Simulation summary

We ran PBEsol on the copper impurity atom on the (111) facet of cobalt metal (Co) (Fm3̄m) (unreconstructed stepped (332) slab, type-B close-packed step edge with a triangular microfacet, terraces 11.3 Å across, 7.3 Å of step per Cu impurity, with Cu on an outermost-layer Co site at the centre of the terrace taken as zero) (remark: not checked against measurements) and found that its site energy (in place of a step-edge Co atom) is -0.24 eV, its site energy (in place of a top-layer Co atom at the step's foot) is 0.25 eV, its site energy (attached to the step as an adatom, with the extra Co atom at the bulk's energy) is 0.04 eV and its site energy (as an adatom on the terrace, with the extra Co atom at the bulk's energy) is 0.62 eV. We ran LAK on r2SCAN geometries on an H atom (neighbours Ga at 1.55 Å (which has 3 O), Ga at 2.16 Å (5 O); nearest O at 2.58 and 2.63 Å) at an O vacancy holding one H (charge +1; as H on metal; the missing O was bonded to 1 In and 3 Ga; nearest metals Ga at 1.9 Å, Ga at 2.1 Å, Ga at 2.5 Å, In at 2.5 Å and Ga at 3.2 Å) in In-Ga-Zn oxide (amorphous, 1:4:1 metal atomic ratio) (remark: such values missed their lab check, which had only other elements; a learned potential made the glass) and found that its quadrupole coupling C_Q of ²H is 0.091 MHz and its field-gradient asymmetry η is 0.07. When ring adsorbate cyclo[CH₂CH₂CH₂CH₂CH₂] on θ-CuAl₂(101) (Al/Cu-terminated) is calculated with r2SCAN+rVV10//rev-vdW-DF2 (remark: the same calculation in rev-vdW-DF2 missed its lab check), the adsorption energy (negative if bound) is -0.38 eV and the formation energy (against CH4(g) and H2(g)) is 3.54 eV. We ran LAK on r2SCAN geometries on an O atom (bonded to 2 In and 2 Zn; 2.90 Å from the defect) at an O vacancy (charge 0; the missing O was bonded to 2 In, 1 Ga and 1 Zn; nearest metals Ga at 2.2 Å, Zn at 2.2 Å, In at 2.3 Å, In at 2.6 Å and In at 3.0 Å) in amorphous In-Ga-Zn oxide (In:Ga:Zn = 2:1:1) (remark: such values missed their lab check; a learned potential made the glass; includes a lasting rearrangement of the glass) and found that its quadrupole coupling C_Q of ¹⁷O is -1.05 MHz. We ran transition-state theory on PBEsol on a single Fe atom adsorbed at an A-type, square-microfaceted step of Pd(111) (remark: the same calculation in r2SCAN+rVV10 missed its lab check on barriers; the adatom is metastable, as it's lower once it enters or rearranges the surface; only a scale, as the barrier is under 3 kT) and found that its rate per path of hopping on the terrace (400 °C) is 2.9e+11 s⁻¹. We ran r2SCAN+rVV10 on the reaction Si-N + H2S → Si-SH + H-N of one molecule with one Si-N bond in Si₂N₂O glass (at one 1.87 Å bond picked for a low transition state and for a low product, with the attacked Si bonded to 1 O and 3 N, and the leaving N to 3 Si at angles of 89° and 153° to the bond, in the product) (remark: a learned potential made the glass) and found that its distance from the attacked Si to the leaving N is 3.17 Å, its distance from the attacked Si to the molecule's S is 2.15 Å, its distance from the molecule's S to the transferred H is 3.64 Å and its distance from the leaving N to the transferred H is 1.01 Å. When a 6-atom Au cluster on monolayer MoSe2 (lowest flat-lying form) is calculated with r2SCAN+rVV10 (remark: the flat form isn't level), the shortest Au-Au distance within the cluster is 2.62 Å, the shortest distance to a surface Se atom is 2.57 Å, the net Bader charge on the cluster is -0.18 e, the net Hirshfeld spin moment on the cluster is 0.0 μB and the adhesion energy against the free cluster frozen in this shape (positive if bound) is 2.68 eV. We ran r2SCAN+rVV10 with HSE06 band edges on a C interstitial in Bi₃SbTe₆ (R3̄m) (ordered alloy, at the chemical-potential limit that minimizes the defect formation energy, μ_C = 0 eV referenced to the element) (remark: a lower state may be missing; not checked against measurements) and found that its formation energy with Fermi level at valence band top (charge -2) is 4.80 eV and its formation energy with Fermi level in mid gap is 4.10 eV. When layered hexagonal (held flat) GaN with Ca on 25% of the cation sites and Sn on 25% of the cation sites (stress-free, one quasi-random Ga24Ca12Sn12N48 cell) is calculated with r2SCAN+rVV10, the effective coordination number of Ga is 3.7, the mean bond length of Ga is 1.995 Å, the effective coordination number of Ca is 4.7, the mean bond length of Ca is 2.322 Å, the effective coordination number of Sn is 4.4 and the mean bond length of Sn is 2.120 Å. When a single Re adatom on bare TaC(100) is calculated with transition-state theory on rev-vdW-DF2 with r2SCAN+rVV10's prefactor (remark: the same calculation in r2SCAN+rVV10 missed its lab check on barriers; functionals disagree on its spin), the rate per path of hopping in the easiest direction (25 °C) is 3.2e+07 s⁻¹, the rate per path of hopping in the easiest direction (100 °C) is 2.4e+08 s⁻¹, the rate per path of hopping in the easiest direction (250 °C) is 2.3e+09 s⁻¹ and the rate per path of hopping in the easiest direction (400 °C) is 8.3e+09 s⁻¹. We ran HSE06 on r2SCAN geometries (VASP) on interstitial Li at the coherent twin boundary on (111) in Si (Fd-3m) (charge +1) (remark: not checked against measurements) and found that its segregation energy (on the lowest site in the fault, negative if bound) is -0.118 eV. We ran r2SCAN with a full core hole on an O atom (neighbours Zn at 1.98 Å (which has 4 O), Zn at 2.02 Å (4 O), Zn at 2.10 Å (3 O), Zn at 2.16 Å (4 O), Zn at 2.30 Å (4 O); 2.86 Å from the defect) at an O vacancy (charge 0; the missing O was bonded to 4 Zn; nearest metals Zn at 1.5 Å, Zn at 1.5 Å, Zn at 1.9 Å, Zn at 2.4 Å and Zn at 3.4 Å) in amorphous ternary oxide containing gallium and zinc in a mole ratio of 1 to 5 (broadening = 1 eV, energy calibrated to expt. ZnO peak) (remark: not checked against measurements; a learned potential made the glass) and found that its peak cross-section of the O K-edge absorption (1st of 2 peaks) is 0.87 Mb and its peak cross-section of the O K-edge absorption (2nd of 2 peaks) is 0.94 Mb. When the reaction Te-O + NH3 → Te-NH2 + H-O of one molecule with one Te-O bond in amorphous TeO2 (at the bond with the lowest transition state found) is calculated with r2SCAN+rVV10 (remark: barely checked against measurements; a learned potential made the glass; probably about 0.2 eV too low, to judge by coupled cluster on molecules), the activation barrier (from the molecule's lowest state beside the bond) is 0.57 eV. When the reaction Hf(cyclo[CCHCHCHCH])Cp(NH)* → Hf(cyclo[CCHCHCHCH])(Cp)* + NH* on Hf/N-terminated HfN(100) is calculated with optB88-vdW//rev-vdW-DF2 (remark: the same calculation in rev-vdW-DF2 missed its lab check), the activation barrier from the adsorbed reactant is 2.29 eV. When an O atom (bonded to 1 In, 1 Ga and 1 Zn; 3.32 Å from the defect) at interstitial H (charge -1; as H on metal; nearest metals Zn at 1.6 Å, In at 2.6 Å, Zn at 2.7 Å, Ga at 3.1 Å and Zn at 3.1 Å) in In-Ga-Zn oxide (amorphous, 5:1:6 metal atomic ratio) is calculated with r2SCAN (remark: not checked against measurements; a learned potential made the glass; usually not the lowest form at this charge; includes a lasting rearrangement of the glass; without the cell's charged background, about 0.2 eV higher per unit of positive charge; with the core hole its sign may differ), the initial-state O 1s binding-energy shift (relative to its element's mean in the defect-free film) is -0.07 eV and the initial-state O 1s binding-energy shift (relative to the same atom without the defect) is 0.21 eV. When the reaction Si-Si + H2S → Si-SH + H-Si of one molecule with one Si-Si bond in hydrogenated amorphous silicon carbide (SiC:H) with 42% H (modelled as Si40C44H60) (at one 2.4 Å bond picked for a low transition state, with the attacked Si bonded to 3 C and 1 Si, and the leaving Si to 3 C and 1 Si at angles of 96°, 101° and 118° to the bond) is calculated with r2SCAN+rVV10 (remark: not checked against measurements; the glass is a bond-switching model), the energy of the molecule beside the bond before it reacts (relative to the free gas and the empty glass) is -0.29 eV.